First-principles data

## BaIr2B2 (space group Fddd)
r2SCAN results
bulk resistivity at room temperature: 44 micro-ohm cm

## ordered Mo$_{0.375}$W$_{0.625}$ (space group I-4m2), using the Nb$_3$W$_5$ cell parameters
r2SCAN results
bulk resistivity at room temperature: 7 micro-ohm cm

## Al$_2$NiTi (space group Cmcm), using the ScNiAl$_2$ cell parameters
r2SCAN results
bulk resistivity at room temperature: 70 micro-ohm cm

## GaLaPd$_2$ (space group R-3m)
PBEsol results
bulk resistivity at room temperature: 18 micro-ohm cm

## C$_2$Ge$_2$TiV$_3$ (space group P3m1)
PBEsol results
bulk resistivity at room temperature: 29 micro-ohm cm

## HfTi3P2 (space group I4mm)
r2SCAN results
bulk resistivity at room temperature: 21 micro-ohm cm

## Au$_3$Ir (space group Pm-3m), using the IrPd$_3$ cell parameters
PBEsol results
remark: doubtful
bulk resistivity at room temperature: 7 micro-ohm cm

## AgCaCu (space group P4/nmm)
r2SCAN results
bulk resistivity at room temperature: 10 micro-ohm cm

## Ta5NbN6 (space group Imm2)
PBEsol results
bulk resistivity at room temperature: 12 micro-ohm cm

## MgTiAu2 (space group P63/mmc), on the lattice of MgScAu2
r2SCAN results
remark: doubtful
bulk resistivity at room temperature: 152 micro-ohm cm

## As$_3$GaHf$_2$ (space group P-4m2)
r2SCAN results
bulk resistivity at room temperature: 30 micro-ohm cm

## CHfNV (space group P-6m2), using the HfNbCN cell parameters
r2SCAN results
remark: doubtful
bulk resistivity at room temperature: 82 micro-ohm cm

## B$_2$NiPt (space group Pmn2$_1$)
PBEsol results
bulk resistivity at room temperature: 35 micro-ohm cm

## rock-salt ZrN (space group Fm-3m), -3% uniaxial strain along [111]
PBEsol results
bulk resistivity at room temperature: 11 micro-ohm cm
experimental value: unstrained ZrN (Fm-3m): resistivity 14 μΩ cm (298 K)

## HfMoTaW (space group P4mm)
r2SCAN results
bulk resistivity at room temperature: 16 micro-ohm cm

## LaMg$_3$ (space group P6$_3$/mmc)
r2SCAN results
bulk resistivity at room temperature: 110 micro-ohm cm

## GaSbTi (space group P4/nmm)
r2SCAN results
bulk resistivity at room temperature: 65 micro-ohm cm

## C$_6$HfNbTa$_4$ (space group P3m1)
r2SCAN results
bulk resistivity at room temperature: 29 micro-ohm cm

## CuPtRuTi (space group Pmmm)
PBEsol results
bulk resistivity at room temperature: 34 micro-ohm cm

## CuNiSiSr (space group P-6m2)
r2SCAN results
bulk resistivity at room temperature: 13 micro-ohm cm

## Ir$_6$RuV (space group P4/mmm)
PBEsol results
bulk resistivity at room temperature: 13 micro-ohm cm

## GeTi2SiSb2 (space group P-4m2)
r2SCAN results
bulk resistivity at room temperature: 25 micro-ohm cm

## RuV$_3$ (space group Fm-3m)
PBEsol results
bulk resistivity at room temperature: 7 micro-ohm cm

## LaYS2 (space group R-3m)
PBEsol results
bulk resistivity at room temperature: 16 micro-ohm cm